First-principles data

CaO6RuSrY [Pc] was studied in r²SCAN, where its B/G ratio equals 2.07, its speed of sound (longitudinal) equals 6.90 km s⁻¹, its v_t equals 3.74 km s⁻¹, its mean sound speed equals 4.17 km s⁻¹, its T_D equals 525 K and its minimum phonon thermal conductivity equals 1.4 W/m-K. Ti4Mn3Ir [Pmmm] was studied in r²SCAN (remark: metallic, and in good metals electrons carry most of the heat), where its B/G ratio equals 1.87, its speed of sound (longitudinal) equals 5.55 km s⁻¹, its v_t equals 3.10 km s⁻¹, its mean sound speed equals 3.45 km s⁻¹, its T_D equals 429 K and its minimum phonon thermal conductivity equals 1.1 W/m-K. CsLaTe4 (cesium lanthanum telluride) [P4/nbm] was studied in r²SCAN+rVV10, where its B/G ratio equals 1.80, its speed of sound (longitudinal) equals 2.96 km s⁻¹, its v_t equals 1.67 km s⁻¹, its mean sound speed equals 1.86 km s⁻¹, its T_D equals 163 K and its minimum phonon thermal conductivity equals 0.30 W/m-K. Within r²SCAN, dellaite (Ca6H2O13Si3) is found to have a B/G ratio of 1.93, a speed of sound (longitudinal) of 7.25 km s⁻¹, a v_t of 4.01 km s⁻¹, a mean sound speed of 4.47 km s⁻¹, a T_D of 575 K and a minimum phonon thermal conductivity of 1.6 W/m-K. Within r²SCAN+rVV10, C12H17ClN2OS [P-1] is found to have a B/G ratio of 2.69, a speed of sound (longitudinal) of 3.55 km s⁻¹, a v_t of 1.77 km s⁻¹, a mean sound speed of 1.98 km s⁻¹, a T_D of 282 K and a minimum phonon thermal conductivity of 0.90 W/m-K. Ba2LaPtO6 (barium lanthanum platinum oxide) [Fm-3m] was studied in r²SCAN (remark: metallic, and in good metals electrons carry most of the heat), where its B/G ratio equals 2.75, its speed of sound (longitudinal) equals 5.20 km s⁻¹, its v_t equals 2.57 km s⁻¹, its mean sound speed equals 2.89 km s⁻¹, its T_D equals 342 K and its minimum phonon thermal conductivity equals 0.91 W/m-K. Co2MnAl [Fm-3m] was studied in r²SCAN (remark: metallic, and in good metals electrons carry most of the heat), where its B/G ratio equals 1.67, its speed of sound (longitudinal) equals 6.97 km s⁻¹, its v_t equals 4.02 km s⁻¹, its mean sound speed equals 4.47 km s⁻¹, its T_D equals 592 K and its minimum phonon thermal conductivity equals 1.7 W/m-K. Within r²SCAN, davanite (K2O15Si6Ti) is found to have a B/G ratio of 1.71, a speed of sound (longitudinal) of 6.76 km s⁻¹, a v_t of 3.87 km s⁻¹, a mean sound speed of 4.30 km s⁻¹, a T_D of 541 K and a minimum phonon thermal conductivity of 1.4 W/m-K. Sc3CuAu2In3 [P-62m] was studied in r²SCAN (remark: metallic, and in good metals electrons carry most of the heat), where its B/G ratio equals 1.78, its speed of sound (longitudinal) equals 4.50 km s⁻¹, its v_t equals 2.55 km s⁻¹, its mean sound speed equals 2.84 km s⁻¹, its T_D equals 313 K and its minimum phonon thermal conductivity equals 0.74 W/m-K. La2FeCo3Si4 (lanthanum iron cobalt silicide) [P-4m2] was studied in r²SCAN (remark: metallic, and in good metals electrons carry most of the heat), where its B/G ratio equals 1.42, its speed of sound (longitudinal) equals 5.69 km s⁻¹, its v_t equals 3.43 km s⁻¹, its mean sound speed equals 3.79 km s⁻¹, its T_D equals 444 K and its minimum phonon thermal conductivity equals 1.1 W/m-K. Within r²SCAN, La2Pd3ZnSi4 (lanthanum palladium zinc silicide) [P-4m2] (remark: metallic, and in good metals electrons carry most of the heat) is found to have a B/G ratio of 2.09, a speed of sound (longitudinal) of 5.31 km s⁻¹, a v_t of 2.87 km s⁻¹, a mean sound speed of 3.21 km s⁻¹, a T_D of 362 K and a minimum phonon thermal conductivity of 0.88 W/m-K. Within r²SCAN, La4Co2Ag intermetallic [Cmcm] (remark: metallic, and in good metals electrons carry most of the heat) is found to have a B/G ratio of 3.04, a speed of sound (longitudinal) of 2.96 km s⁻¹, a v_t of 1.41 km s⁻¹, a mean sound speed of 1.59 km s⁻¹, a T_D of 159 K and a minimum phonon thermal conductivity of 0.36 W/m-K. K4Zn2SnGe (potassium zinc tin germanide) [Amm2] was studied in r²SCAN, where its B/G ratio equals 1.94, its speed of sound (longitudinal) equals 3.11 km s⁻¹, its v_t equals 1.72 km s⁻¹, its mean sound speed equals 1.92 km s⁻¹, its T_D equals 177 K and its minimum phonon thermal conductivity equals 0.35 W/m-K. Within r²SCAN+rVV10, Sn2TeSe3 [Pmn21] is found to have a B/G ratio of 1.65, a speed of sound (longitudinal) of 3.05 km s⁻¹, a v_t of 1.77 km s⁻¹, a mean sound speed of 1.96 km s⁻¹, a T_D of 193 K and a minimum phonon thermal conductivity of 0.40 W/m-K. Within r²SCAN, CoNi2 intermetallic [Pnma] (remark: metallic, and in good metals electrons carry most of the heat) is found to have a B/G ratio of 2.09, a speed of sound (longitudinal) of 6.28 km s⁻¹, a v_t of 3.40 km s⁻¹, a mean sound speed of 3.79 km s⁻¹, a T_D of 514 K and a minimum phonon thermal conductivity of 1.5 W/m-K. Within r²SCAN, Ba6Rh2Te (barium rhodium telluride) [P-31m] (remark: metallic, and in good metals electrons carry most of the heat) is found to have a B/G ratio of 2.97, a speed of sound (longitudinal) of 2.49 km s⁻¹, a v_t of 1.20 km s⁻¹, a mean sound speed of 1.35 km s⁻¹, a T_D of 112 K and a minimum phonon thermal conductivity of 0.21 W/m-K. Within r²SCAN, Mg3Mo2Al18 intermetallic [Fd-3m] (remark: metallic, and in good metals electrons carry most of the heat) is found to have a B/G ratio of 1.54, a speed of sound (longitudinal) of 7.54 km s⁻¹, a v_t of 4.45 km s⁻¹, a mean sound speed of 4.93 km s⁻¹, a T_D of 573 K and a minimum phonon thermal conductivity of 1.4 W/m-K. Within r²SCAN, Sr3Zn9Al2 [Immm] (remark: metallic, and in good metals electrons carry most of the heat) is found to have a B/G ratio of 2.28, a speed of sound (longitudinal) of 3.50 km s⁻¹, a v_t of 1.84 km s⁻¹, a mean sound speed of 2.06 km s⁻¹, a T_D of 225 K and a minimum phonon thermal conductivity of 0.54 W/m-K. C20H22O6 [C2] was studied in r²SCAN+rVV10, where its B/G ratio equals 2.94, its speed of sound (longitudinal) equals 3.84 km s⁻¹, its v_t equals 1.86 km s⁻¹, its mean sound speed equals 2.09 km s⁻¹, its T_D equals 307 K and its minimum phonon thermal conductivity equals 1.0 W/m-K. Within r²SCAN, Sr2Au4InGa3 intermetallic [P-4m2] (remark: metallic, and in good metals electrons carry most of the heat) is found to have a B/G ratio of 3.05, a speed of sound (longitudinal) of 3.34 km s⁻¹, a v_t of 1.60 km s⁻¹, a mean sound speed of 1.79 km s⁻¹, a T_D of 190 K and a minimum phonon thermal conductivity of 0.46 W/m-K. Within r²SCAN, SrZnOS (strontium zinc oxysulfide) [Pnma] is found to have a B/G ratio of 2.02, a speed of sound (longitudinal) of 5.06 km s⁻¹, a v_t of 2.76 km s⁻¹, a mean sound speed of 3.08 km s⁻¹, a T_D of 341 K and a minimum phonon thermal conductivity of 0.81 W/m-K. Within r²SCAN, RhIr intermetallic [C2/m] (remark: metallic, and in good metals electrons carry most of the heat) is found to have a B/G ratio of 1.63, a speed of sound (longitudinal) of 5.85 km s⁻¹, a v_t of 3.40 km s⁻¹, a mean sound speed of 3.77 km s⁻¹, a T_D of 466 K and a minimum phonon thermal conductivity of 1.2 W/m-K. Within r²SCAN, B6Ge3O17Rb4 [Cc] is found to have a B/G ratio of 1.48, a speed of sound (longitudinal) of 4.72 km s⁻¹, a v_t of 2.82 km s⁻¹, a mean sound speed of 3.12 km s⁻¹, a T_D of 390 K and a minimum phonon thermal conductivity of 1.0 W/m-K. Within r²SCAN, Sr2GdCu2RuO8 (Ru-1212) [P4/mmm] is found to have a B/G ratio of 2.02, a speed of sound (longitudinal) of 6.09 km s⁻¹, a v_t of 3.32 km s⁻¹, a mean sound speed of 3.71 km s⁻¹, a T_D of 480 K and a minimum phonon thermal conductivity of 1.3 W/m-K.